First-principles data

Crystal  Symmetry  Functional  Electronic permittivity  Lowest optical vibration at Γ [cm⁻¹]  Highest vibration at Γ, with the longitudinal shift [cm⁻¹]
TaLiO2  R3m, #160  DFT-r2SCAN  7.30  190  719